Computed values

formula; symmetry; case; theory; remark; highest zone-center phonon frequency [cm⁻¹]
cubic cesium hexafluorohafnate; Fm-3m, No. 225; P = 5 GPa; PBEsol; without LO-TO splitting; 598